Computed values

dried amorphous SiO2 with strained, exposed Si sites and 1.4 free OH/nm², band of the Si-O stretch of O bonded to Hf and Si (mixed with the Hf-O stretch of O bonded to Hf and Si; one mode per cell) at the reacting site after the step O-H* + HfCl4 → O-HfCl3* + HCl, slab model with a cell area of 1.5 nm² / r2SCAN+rVV10 (remark: such values missed their lab check in r2SCAN+rVV10; one small patch, and a learned potential made the glass; the product may have lower forms) / harmonic frequency: 1027 cm-1
Si(110) slab with H atoms on the remaining surface sites, band of the Si-H stretch of SiH bonded to Ge and two Si (one mode per cell) at the reacting site after the step GeH3* → GeH* + H2(g) (at two bonded surface atoms (Ge-GeH3 and Ge-H)), slab model with a cell area of 1.3 nm² / DFT-PBEsol (remark: the product may have lower forms) / harmonic frequency: 2106 cm-1
beta-Si3N4, carbon interstitial, charge +2, Cs symmetry, local vibrational mode: the highest of 2, an asymmetric N-C-N stretch / PBEsol at r2SCAN's lattice (remark: the structure may be metastable in r2SCAN) / harmonic vibrational frequency: 1255 cm-1
hydroxylated monoclinic HfO2(-111), with 2.3 terminal OH and 2.3 bridging OH per nm², band of the antisymmetric Mo-C stretch of C bonded to Mo and O (mixed with the skeletal bend at Hf bonded to seven O; the higher in wavenumber of 2 such; 2 modes per cell) at the reacting site after the step Mo(CO)6 → Mo(CO)5* + CO, 1.3 nm² cell / r2SCAN+rVV10 (remark: such values missed their lab check in r2SCAN+rVV10; the product may have lower forms) / mean harmonic wavenumber weighted by IR intensity: 451 cm-1 / harmonic frequency of the deuterated isotopologue (D replacing H): 452 cm-1